Calculated properties

Calculations on RbBrF [I4/mmm, #139] (on the lattice of RbIF) with LAK yield a theoretical lowest direct band-gap energy E_dir of 2.792 eV.
With HSE, we obtain for Zn2C3 [C2/m, #12] an E_f of 0.6 eV/atom.
With PET-OMat-S (machine-learned potential), we obtain for TaFePtPd [I-4m2, #119] (+2% biaxial strain in the (001) plane) a strain energy of 8.137 meV per atom and a ⟨σ∥⟩ (tension positive) of 4.125 GPa.
Calculations on Gd3Sc3TeO12 [R3, #146] with r²SCAN yield an E_f of -3.3 eV/atom.
Calculations on Ti2CuPd5 [I4/mmm, #139] (-1.2% biaxial strain in the (001) plane) with HSEsol yield a DOS within ~0.2 eV of EF of 0.277 states/eV per atom, a spin polarisation near the Fermi level of 80.50 %, a max. atomic spin moment ms of 0.619 Bohr magnetons, a strain energy of 3.041 meV per atom and a ⟨σ∥⟩ (tension positive) of -3.050 GPa.
With LAK, we obtain for LaScAs [P4/nmm] (on the lattice of SrScAs) a DOS within ~0.2 eV of EF of 1.287 states/eV per atom.
With HSE, we obtain for MgAg4P2 [P42/mnm] a cell volume per atom of 19 Å³ per atom.
Calculations on Ga5As4Sb [Imm2] with PET-OMAD-S (machine-learned potential) yield an elastic-constant Debye temperature TD of 298.2 K.